Calculated properties

pristine Cu(111), tricarbonyl(trimethylenemethane)ruthenium adsorbed on a full inhibitor layer of 1,3-diisopropylimidazol-2-ylidene (bound by IiPr → IiPr*; 1.3 per nm²), 1.48 nm² cell by r2SCAN+rVV10 => minimum interatomic distance between O of the adsorbed molecule and Cu of the substrate surface 3.25 angstrom, Δz of the precursor's Ru from the undisturbed layer's top heavy atom, positive above it 1.6 angstrom, sum of the Bader net atomic charges over the adsorbed molecule -0.04 e